DFT results

formula, case, method, remark, stable charge state at the VBM of amorphous La2O3 [e], stable charge state with the Fermi level at the conduction band minimum of a-La2O3 [e]
oxygen vacancy near the a-La2O3/a-SiO2 interface, "depth in a-SiO2 = 1.6 Å, relative to interface 1", TASK, one site in one model; shallow levels aren't counted; the defect moves or rebonds away from this site, 2, 0.00